Task: estimate the r2SCAN+rVV10 result for a threefold-coordinated C atom with one dangling bond and three Si neighbours, near the interface between SiO₂ and the polar (0001) and (000-1) faces of 4H-SiC (model no. 2) (0.8 Å into the 4H-SiC from interface 2, the C face, (000-1), of 4H-SiC against SiO2, total charge 0, reaction: C• + H2 → C-H + H) (remark: one path at one site in one model; the start is hardly a minimum; the same calculation in HSE06 missed its lab check).
Answer: energy of the initial state relative to the neutral dangling bond alone and H2 in the gas 0.77 eV